First-principles data

Ru in P63/mmc, Mn-N pair (Mn on Ru's site and interstitial N), 96-site supercell, 3.35 Å apart, sharing 3 host neighbours, N beside 6 Ru | r2SCAN | minimum N-Ru distance: 2.00 Å